Task: estimate the B3LYP-D4/C-PCM result for the first transition state in the aqueous cleavage of the Si-N bond of Si(NHSiH3)3-NH2 (a cluster model of silicon nitride) by HCl (3 further explicit waters, etchant at 1 mol/L, its parts already together, associative path; at this point: Si-Cl forms).
Answer: d(Si–N) for the bond to the leaving group 1.911 Å, imaginary frequency magnitude 78 cm-1, length of the forming Si–Cl bond 2.788 Å and bond angle between the attacking and departing groups 179 degrees

Q: What does ωB97X-D3(BJ) give for the gas-phase reaction SiCl3(CH2CH2CH3) + cyclo[NHSiH2NHSiH2] → SiCl2(CH2CH2CH3)(NHSiH2NHSiH2Cl) (second reactant: a molecular model of a silazane ring of two Si; surface modeled: silicon nitride) (remark: a structure keeps a stray imaginary mode)?
A: The separation between the Si and N atoms of the second reactant's reacting bond is 1.73 Å, the second-reactant Mayer bond order for the Si–N bond that undergoes reaction is 1.05 and the q(Si) (Hirshfeld, reacting atom of reactant 2) is 0.42 e.

Q: What does ωB97X-D3(BJ) give for the gas-phase reaction Si(CH3)2(N(CH3)2)2 + SiH(NH2)3 → SiH(CH3)2(N(CH3)2) + Si(NH2)3(N(CH3)2) (second reactant: a molecular model of a hydride on nitride; surface modeled: silicon nitride)?
A: The bond length r(Si–N) (reactant 1, reacting bond) is 1.73 Å, the MBO(Si–N) for the reacting bond in the first reactant is 1.09, the Si partial charge in the first reactant (Hirshfeld scheme) is 0.43 e, the separation between the Si and H atoms of the second reactant's reacting bond is 1.49 Å, the second-reactant Mayer bond order for the Si–H bond that undergoes reaction is 0.95 and the charge on the silicon centre in the second reactant by Hirshfeld partitioning is 0.42 e.

Task: estimate the B3LYP-D4/C-PCM result for the first intermediate in the aqueous cleavage of the Si-N bond of Si(OSiH3)(NH2)2-NHSiH3 (a cluster model of silicon oxynitride) by H3PO4 (3 further explicit waters, etchant at 1 mol/L, associative path; at this point: adduct).
Answer: d(Si–N) for the bond to the leaving group 1.729 Å

Q: What does B3LYP-D4/C-PCM give for the first saddle point on the pathway for aqueous-phase Si–N cleavage by HF in a Si(NHSiH₃)₂(OH)–NHSiH₃ cluster representing silicon nitride (3 further explicit waters, etchant at 1 mol/L, associative path; at this point: Si-F forms)?
A: The d(Si–N) for the bond to the leaving group is 1.727 Å, the imaginary frequency magnitude is 92 cm-1, the length of the forming Si–F bond is 2.333 Å and the bond angle between the attacking and departing groups is 173 degrees.

Q: What does B3LYP-D4/C-PCM give for the second intermediate in the aqueous cleavage of the Si-N bond of Si(NH2)F2-NH2 (a cluster model of silicon nitride) by F⁻ (3 further explicit waters, etchant at 1 mol/L, associative path; at this point: adduct)?
A: The d(Si–N) for the bond to the leaving group is 1.759 Å, the internuclear separation R(Si–O) of the new bond is 1.691 Å and the ∠(new ligand–central atom–leaving group) is 119 degrees.

Task: estimate the B3LYP-D4/C-PCM result for the fifth transition state in the aqueous cleavage of the Si-N bond of Si(NH2)2F-NHSiH3 (a cluster model of silicon nitride) by H3PO4 (4 further explicit waters, etchant at 1 mol/L, associative path; at this point: 2 H transfers).
Answer: d(Si–N) for the bond to the leaving group 1.869 Å and imaginary frequency magnitude 1109 cm-1

Task: estimate the B3LYP-D4/C-PCM result for the second transition state in the aqueous cleavage of the Si-N bond of Si(NH2)3-N(SiH3)2 (a cluster model of silicon nitride) by water (helped by NH4⁺) (3 further explicit waters, etchant at 1 mol/L, associative path; at this point: H transfer).
Answer: d(Si–N) for the bond to the leaving group 1.776 Å and imaginary frequency magnitude 713 cm-1

Q: What does B3LYP-D4/C-PCM give for the second transition state of the Si-N bond-breaking wet-etch reaction of Si(NH₂)₂(OH)-NH₂ (SiN_x cluster model) with aqueous OH⁻ (3 further explicit waters, etchant at 1 mol/L, associative path; at this point: H transfer)?
A: The d(Si–N) for the bond to the leaving group is 1.844 Å and the imaginary frequency magnitude is 965 cm-1.

Q: What does B3LYP-D4/C-PCM give for the first intermediate in the aqueous cleavage of the Si-N bond of Si(NH2)2F-NHSiH3 (a cluster model of silicon nitride) by HF2⁻ with NH4⁺ (3 further explicit waters, etchant at 1 mol/L, its parts already together, associative path; at this point: adduct)?
A: The d(Si–N) for the bond to the leaving group is 1.723 Å.

Q: What does B3LYP-D4/C-PCM give for the third intermediate in the aqueous cleavage of the Si-N bond of Si(NH2)2F-NHSiH3 (a cluster model of silicon nitride) by NH2O⁻ (3 further explicit waters, etchant at 1 mol/L, associative path; at this point: adduct)?
A: The d(Si–N) for the bond to the leaving group is 1.812 Å.

Q: What does B3LYP-D4/C-PCM give for the first transition state in the aqueous cleavage of the Si-N bond of Si(OH)3-NHBH2 (a cluster model of SiBN) by F⁻ (3 further explicit waters, etchant at 1 mol/L, associative path; at this point: Si-F forms)?
A: The d(Si–N) for the bond to the leaving group is 1.756 Å, the imaginary frequency magnitude is 153 cm-1, the length of the forming Si–F bond is 2.169 Å and the bond angle between the attacking and departing groups is 81 degrees.

Q: What does B3LYP-D4/C-PCM give for the fifth transition state in the aqueous cleavage of the Si-N bond of Si(NH2)3-NHSiH3 (a cluster model of silicon nitride) by H3PO4 with H3O⁺ (3 further explicit waters, etchant at 1 mol/L, its parts already together, associative path; at this point: H transfer)?
A: The d(Si–N) for the bond to the leaving group is 1.843 Å and the imaginary frequency magnitude is 554 cm-1.

Task: estimate the B3LYP-D4/C-PCM result for the third intermediate in the aqueous cleavage of the Si-N bond of Si(OH)2F-NHSiH3 (a cluster model of silicon nitride) by F⁻ (3 further explicit waters, etchant at 1 mol/L, associative path; at this point: adduct).
Answer: d(Si–N) for the bond to the leaving group 2.090 Å

Q: What does B3LYP-D4/C-PCM give for the third transition state for Si–N bond breaking in silicon nitride wet etching by aqueous OH⁻ (cluster model Si(NHSiH₃)₂(OH)-NHSiH₃) (3 further explicit waters, etchant at 1 mol/L, associative path; at this point: Si-N breaks)?
A: The d(Si–N) for the bond to the leaving group is 2.342 Å and the imaginary frequency magnitude is 84 cm-1.

Task: estimate the B3LYP-D4/C-PCM result for the first transition state in the aqueous cleavage of the Si-N bond of Si(NH2)3-N(SiH3)2 (a cluster model of silicon nitride) by HF with H3PO4 (3 further explicit waters, etchant at 1 mol/L, its parts already together, associative path; at this point: Si-F forms).
Answer: d(Si–N) for the bond to the leaving group 1.726 Å, imaginary frequency magnitude 115 cm-1, length of the forming Si–F bond 2.141 Å and bond angle between the attacking and departing groups 83 degrees

Task: estimate the B3LYP-D4/C-PCM result for the second transition state in the aqueous cleavage of the Si-N bond of SiH2(NH2)-NHSiH3 (a cluster model of hydrogen-rich nitride or polysilazane) by OH⁻ (3 further explicit waters, etchant at 1 mol/L, associative path; at this point: Si-N breaks and 2 H transfers).
Answer: d(Si–N) for the bond to the leaving group 2.037 Å and imaginary frequency magnitude 1062 cm-1

Q: What does B3LYP-D4/C-PCM give for the fifth transition state in the aqueous cleavage of the Si-N bond of Si(NH2)2(OH)-NHSiH3 (a cluster model of silicon nitride) by water (helped by H2SO4) (3 further explicit waters, etchant at 1 mol/L, its parts already together, associative path; at this point: Si-N breaks)?
A: The d(Si–N) for the bond to the leaving group is 3.219 Å and the imaginary frequency magnitude is 73 cm-1.

Task: estimate the B3LYP-D4/C-PCM result for the intermediate in the aqueous cleavage of the Si-N bond of SiH3-NHSiH3 (a cluster model of hydrogen-rich nitride or polysilazane) by HF2⁻ (3 further explicit waters, etchant at 1 mol/L, associative path; at this point: adduct).
Answer: d(Si–N) for the bond to the leaving group 2.142 Å, internuclear separation R(Si–F) of the new bond 1.716 Å and ∠(new ligand–central atom–leaving group) 179 degrees

Task: estimate the B3LYP-D4/C-PCM result for the fourth intermediate in the aqueous cleavage of the Si-N bond of Si(NH2)3-NH2 (a cluster model of silicon nitride) by water (helped by H2PO4⁻) (3 further explicit waters, etchant at 1 mol/L, associative path; at this point: adduct).
Answer: d(Si–N) for the bond to the leaving group 1.791 Å

Task: estimate the B3LYP-D4/C-PCM result for the third transition state for Si–N bond breaking in silicon nitride wet etching by aqueous HF₂⁻ (cluster model Si(NH₂)₂F-NHSiH₃) (4 further explicit waters, etchant at 1 mol/L, associative path; at this point: Si-F forms).
Answer: d(Si–N) for the bond to the leaving group 1.755 Å, imaginary frequency magnitude 107 cm-1, length of the forming Si–F bond 2.329 Å and bond angle between the attacking and departing groups 173 degrees

Q: What does B3LYP-D4/C-PCM give for the first intermediate in the aqueous cleavage of the Si-N bond of Si(NH2)(OH)2-NHSiH3 (a cluster model of silicon nitride) by HF2⁻ (3 further explicit waters, etchant at 1 mol/L, associative path; at this point: adduct)?
A: The d(Si–N) for the bond to the leaving group is 1.734 Å, the internuclear separation R(Si–F) of the new bond is 1.720 Å and the ∠(new ligand–central atom–leaving group) is 90 degrees.

Q: What does B3LYP-D4/C-PCM give for the first intermediate in the aqueous cleavage of the Si-N bond of Si(OSiH3)(NH2)2-NHSiH3 (a cluster model of silicon oxynitride) by water (helped by H3PO4) (3 further explicit waters, etchant at 1 mol/L, associative path; at this point: adduct)?
A: The d(Si–N) for the bond to the leaving group is 1.727 Å.

Q: What does B3LYP-D4/C-PCM give for the second intermediate in the aqueous cleavage of the Si-N bond of Si(OH)3-NHSiH3 (a cluster model of silicon nitride) by F⁻ with NH4⁺ (3 further explicit waters, etchant at 1 mol/L, its parts already together, associative path; at this point: adduct)?
A: The d(Si–N) for the bond to the leaving group is 1.989 Å, the internuclear separation R(Si–F) of the new bond is 1.707 Å and the ∠(new ligand–central atom–leaving group) is 177 degrees.